WScMg₂O₆ (R3), R3 configuration, 75% heteroatomic pairs / RPA@r2SCAN / energy relative to the R3 order with 100% unlike pairs: 12.03 meV/atom
Ta₂LiNaO₆ (R3), R3 configuration, 23% heteroatomic pairs / HISS (remark: doubtful: it includes the strain energy of another functional's geometry) / energy relative to the R3 order with 100% unlike pairs: 234.1 meV/atom
HgMgNa₂F₆ (R3), R3 configuration, 46% heteroatomic pairs / r²SCAN / energy relative to the R3 order with 100% unlike pairs: 14.21 meV/atom
Bi₂ScKO₆ (R3), R3 configuration, 38% heteroatomic pairs / HSE / energy relative to the R3 order with 100% unlike pairs: -7.654 meV/atom
BiSc₂LiO₆ (R3), R3 configuration, 25% heteroatomic pairs / LDA (remark: doubtful: it includes the strain energy of another functional's geometry) / energy relative to the R3 order with 100% unlike pairs: -20.63 meV/atom
ZrPbAl₂O₆ (R3), R3 configuration, 54% heteroatomic pairs / r²SCAN / energy relative to the R3 order with 100% unlike pairs: 18.08 meV/atom
AgMg₂O₆I (R3), R3 configuration, 62% heteroatomic pairs / HSE (remark: doubtful: it includes the strain energy of another functional's geometry) / energy relative to the R3 order with 100% unlike pairs: 160.8 meV/atom